At the r²SCAN level, tetragonal Ta$_3$V$_3$C (P4/mmm) shows a formation energy of -0.19 eV/atom.
At the r²SCAN level, RbCdAsTe3 (Pmn21) shows a formation energy of -0.53 eV/atom.
At the r²SCAN level, orthorhombic HgS (Pnma) shows a formation energy of -0.22 eV/atom. Experimentally, HgS (phase not stated) has a formation enthalpy of -58.2 kJ/mol (298 K).
According to r²SCAN+rVV10, monoclinic HgPtO$_2$ (C2/m) has a formation energy of -0.41 eV/atom.